Simulation summary

Mn3Rh3PdSn [R3m]
functional: r2SCAN+rVV10
net magnetic moment: 1.75 μB/atom

PbAg₄BaS₄ [P3̄m1, no. 164]
functional: hybrid DFT (HSE06)
net magnetic moment: 0.00 μB/atom

Ir₅OsBaP₂ [P4/mmm, no. 123]
functional: DFT (r2SCAN)
net magnetic moment: 0.00 μB/atom

Ga₂Ru₃W [P4/nmm, no. 129]
functional: DFT (r2SCAN)
net magnetic moment: 0.00 μB/atom

Mn₇PbO₁₂ [Im3̄, no. 204]
functional: DFT (r2SCAN)
net magnetic moment: 1.35 μB/atom

Os₃Si₄As₃ [Im3̄m, no. 229]
functional: r2SCAN+rVV10
net magnetic moment: 0.00 μB/atom

Mg₂SiS₄ [I4̄2m, no. 121]
functional: DFT (r2SCAN)
net magnetic moment: 0.00 μB/atom

CdPd₂Sm₂ [P4/mbm, no. 127]
functional: DFT (r2SCAN)
remark: 4f moments left out
net magnetic moment: 0.00 μB/atom

Mo₂CuO₇ [C2/c, no. 15]
functional: DFT (r2SCAN)
remark: the magnetic order is undecided
net magnetic moment: 0.00 μB/atom

GaGdLi₂Se₄ [I4̄2m, no. 121]
functional: r2SCAN+rVV10
net magnetic moment: 0.00 μB/atom

BaCdO2 [P3121]
functional: r2SCANh
net magnetic moment: 0.00 μB/atom

FeMnBaAs₂ [I4̄m2, no. 119]
functional: DFT (r2SCAN)
net magnetic moment: 0.20 μB/atom

Ga₄W [Im3̄m, no. 229]
functional: DFT (r2SCAN)
net magnetic moment: 0.00 μB/atom

BiSrRb [P6̄m2, no. 187]
functional: DFT (r2SCAN)
net magnetic moment: 0.00 μB/atom

LaBiO2Te [Cmcm]
functional: HSE06+D3
net magnetic moment: 0.00 μB/atom

Al(NO3)(SeO3)·6H2O [R3]
functional: r2SCAN+rVV10
net magnetic moment: 0.00 μB/atom